First-principles data

Formula & Space group & Method & Remark & Enthalpy of mixing ΔH$_{mix}$ with respect to pure R$\bar{3}$ germanium and R$\bar{3}$ silicon [meV atom⁻¹] \\
\hline
rhombohedral ordered Si$_{0.875}$Ge$_{0.125}$ & R3, rhombohedral & MACE-MPA-0 (machine-learned potential) & doubtful & 7.764 \\
SiGe7 & R3 & LAK & doubtful: it includes the strain energy of another functional's geometry & 16.70 \\
SiGe & P1 & DFT-LDA & - & 22.17 \\